Simulation summary

non-crystalline InGaZnO₄, O atom (bonded to 1 In, 1 Ga and 2 Zn; 2.94 Å from the defect) at interstitial H (charge -1; as a hydroxyl; nearest metals Zn at 2.6 Å, Zn at 2.7 Å, In at 2.7 Å, Ga at 3.1 Å and Ga at 3.3 Å) | HSE06 on r²SCAN geometries (remark: such values missed their lab check; a learned potential made the glass; metals trap two of the electrons, and in HSE06 such forms are almost never as stable as charge +1; includes a lasting rearrangement of the glass) | ¹⁷O quadrupole coupling C_Q (eQV_zz/h): 2.24 MHz